Simulation summary

According to r2SCAN+U, Bi2MgCo2O8 in C2/m has a heat of formation of -1.35 eV per atom.
According to HSE06, CaGa2P2 in P6_3/mmc has a heat of formation of -0.77 eV per atom.
In experiments on Ba3P2 (phase not stated), the formation enthalpy is -118 kcal/mol (298 K). According to r2SCAN+rVV10, Ba3P2 in I-42d has a heat of formation of -1.26 eV per atom.
According to r2SCAN+rVV10, F8Mg3Na2 in C2/m has a heat of formation of -3.57 eV per atom.
At the r²SCAN level, spinel N4Zr3 shows a heat of formation of -1.76 eV per atom.
According to r²SCAN, Ag4Pt in I4/m has a heat of formation of -0.02 eV per atom.
According to r²SCAN, O8P2Ra3 in R-3m has a heat of formation of -3.08 eV per atom.
According to r2SCAN+U, Nb4O10TiV3 in C2/c has a heat of formation of -2.50 eV per atom.
At the HSE06 level, Cs6Cu2Si2PoTe7 in P21 shows a heat of formation of -0.76 eV per atom.
According to r2SCAN+rVV10, As3TaW2 in P-6m2 has a heat of formation of -0.14 eV per atom.
According to r²SCAN, Ba5Bi6O18 in P321 has a heat of formation of -1.82 eV per atom.
At the r²SCAN level, Sc5Ta2B12 in Immm shows a heat of formation of -0.86 eV per atom.